DFT results

Compound, Space group, Case, Theory, Remark, Result
TaMoSi, Ima2, -, r2SCAN meta-GGA, -, formation energy -0.47 eV per atom
ZnGeN₂, R3̄m, -, mBJ, -, hole conductivity effective mass (directional harmonic mean) 0.714 mₑ
NbW₂Au₃, P4/mmm, -, vdW-DF3-opt2, -, average DOS within approximately ±0.2 eV of the Fermi level 0.826 states/eV per atom
SO₃, P2₁/c, (010)-plane biaxial strain: +2%, r2SCAN+D3(BJ), -, calculated energy band gap 6.21 eV
GaAl₂BP₄, Pmm2, pressure: 4.5 GPa, r2SCAN meta-GGA, -, d_max from P to its first coordination shell 2.320 Å; volume change -4.052 %
Nb₂W₅, R3̄m, -, HSE06 hybrid DFT, -, cell volume per atom 16.3 Å³/atom
Ag₂CdSiSSe₃, Cm, (001)-plane biaxial strain: +1%, HSE06 hybrid DFT, -, calculated energy band gap 1.43 eV
Li₂CrOF₅, Cm, fixed Li₂MoOF₅ cell, PET-OMat-S (machine-learned potential), -, lowest optical phonon frequency at Γ (imaginary shown as negative) 128.6 1/cm
Pt₂CuZn, Fm3̄m, -, BEEF-vdW, -, average DOS within approximately ±0.2 eV of the Fermi level 0.172 states/eV per atom; ⟨v_F⟩ 10.25 10⁵ m/s
Ba₂AlTaO₆, Fm3̄m, pressure: 8 GPa, DFT-LDA, -, lowest optical phonon frequency at Γ (imaginary shown as negative) 150.1 1/cm; average electronic part of the relative permittivity 4.728; orientationally averaged refractive index in the long-wavelength limit 2.174; double refraction (n_e − n_o) 0.000
Pt₄AgTi₄Cu, Pmm2, -, HSE06 hybrid DFT, doubtful: the cell and its end members may not have kept one structure, alloy formation enthalpy from the Pmmm parent compounds Pt₄AgCu₅ and Pt₄AgTi₅ -48.77 meV atom⁻¹
Cd₃Mg₂Te₅, R3m, -, PET-MAD-S 1.6+D3(BJ) (machine-learned potential), -, cell volume per atom 33.9 Å³/atom
SnZrBr₆, R3̄, -, HSEsol, doubtful, hole conductivity effective mass (directional harmonic mean) 1.157 mₑ
ZrWS₄, Cm, -, rVV10, -, average DOS within approximately ±0.2 eV of the Fermi level 0.621 states/eV per atom; G_H 24.45 GPa; Young's modulus E in the Hill approximation 62.91 GPa; Poisson's ratio (Voigt–Reuss–Hill average) 0.286
HfZrMo2, Fm-3m, on the lattice of HfTaMo2, SCAN, -, ⟨v_F⟩ 4.810 10⁵ m/s
MgZrIrAl, F-43m, -, DFT (PBEsol), -, hole conductivity effective mass (directional harmonic mean) 0.617 mₑ; G_H 64.77 GPa; Young's modulus E in the Hill approximation 169.9 GPa; elastic stiffness c11 194.4 GPa; elastic stiffness c12 128.6 GPa
Ta2NbAsP2, Amm2, -, r2SCAN meta-GGA, -, average DOS within approximately ±0.2 eV of the Fermi level 0.160 states/eV per atom; Drude plasma energy ħω_p averaged over directions 2.080 eV; direction-averaged ρλ 50.64 10⁻¹⁶ Ω m²
SrPd3Au2, P6/mmm, -, PET-OMat-S (machine-learned potential), -, formation energy -0.50 eV per atom
B₂PAs, P4̄m2, pressure: 8 GPa, r2SCAN meta-GGA, -, volume change -4.600 %
PrFeSi, P4/nmm, -, PBEsol+DMFT, 4f levels left out, calculated energy band gap 0.00 eV
LaPtGe, I4₁md, -, r2SCAN meta-GGA, -, "average DOS within approximately ±0.2 eV of the Fermi level 0.564 states/eV per atom; Drude plasma energy ħω_p averaged over directions 3.011 eV; in-plane Drude plasma frequency 3.201 eV; intraband plasma energy for polarisation parallel to the c axis 2.591 eV; direction-averaged ρλ 22.43 10⁻¹⁶ Ω m²; bulk resistivity × MFP, basal plane 19.69 10⁻¹⁶ Ω m²"
Au₂MgZn, P4/mmm, fixed Au₂AgZn cell, DFT (PBEsol), -, average DOS within approximately ±0.2 eV of the Fermi level 0.250 states/eV per atom
CrRh₄CuGa₂, P4/mmm, pressure: 2.5 GPa, DFT (PBEsol), -, net spin moment 0.00 μB/atom
ScZnAlO₄, R3m, -, rigid-ion Morse (force field), without LO-TO splitting, highest Γ-point phonon frequency 795 1/cm